Computed values

Calculations on a complex of a F-for-O substitution and an Y-for-Zr substitution in ordered Hf0.5Zr0.5O2 (Pc) (chemically ordered alloy, most stable configuration at every charge state) with hybrid DFT (HSE06) (remark: not checked against measurements) yield a (2−/0) thermodynamic transition level above the valence band edge of 5.44 eV, a pressure coefficient of the energy separation from the VBM up to the (0/-2) level of 12 meV/GPa and a pressure coefficient of E_C − ε(0/-2) of -1 meV/GPa.
Calculations on a complex of a Hf-for-Al substitution and H at an interstitial site in α-aluminum(III) oxide (R-3c) (total magnetic moment 0 μB for q = +2 and 1 μB for q = +1, metastable configuration at q = +2) with DFT (r2SCAN) (remark: one charge is never the lowest (negative U); the pair isn't bound at some charges; this method missed its lab check) yield a (1+/2+) thermodynamic transition level above the valence band edge of 4.03 eV and a (1+/2+) thermodynamic transition level below the conduction band edge of 3.12 eV.
With hybrid DFT (HSE06), we obtain for S site substituted by CO in free-standing 2D 1T-HfS2 (remark: the same atoms are lower as another defect; a charge is only barely stable; such values missed their lab check) a (1−/0) thermodynamic transition level above the valence band edge of 1.64 eV, a (1−/0) thermodynamic transition level below the conduction band edge of 0.54 eV and an absolute (0/-1) transition level (vacuum level = 0) of -5.42 eV.
With hybrid DFT (HSE06), we obtain for a complex of a Zn antisite on the Ga site and a Ga vacancy in indium gallium zinc oxide (P2/m) (cation-ordered cell, M = 1 μB at charge -1, M = 0 μB at charge -2) (remark: one charge is never the lowest (negative U); the spin is unsure; the pair isn't bound at some charges) a (2−/1−) thermodynamic transition level above the valence band edge of 2.26 eV and a (2−/1−) thermodynamic transition level below the conduction band edge of 0.76 eV.